DFT results

formula  symmetry  method  net magnetic moment μ [Bohr magnetons per atom]
rhombohedral BaNpCl<sub>6</sub>  R-3, #148  r²SCAN+rVV10  0.38
trigonal manganese pyroantimonate (Mn<sub>2</sub>Sb<sub>2</sub>O<sub>7</sub>)  P3<sub>1</sub>21, #152  r²SCAN+U  0.00